{"compound": "In3Se2S2", "space_group": "Imma", "method": "PET-MAD-S 1.6 (machine-learned potential)", "remark": "doubtful: the cell and its end members may not have kept one structure", "energy relative to the composition-weighted average of In3S4 and In3Se4 in their Fd-3m forms [meV/atom]": 8.287}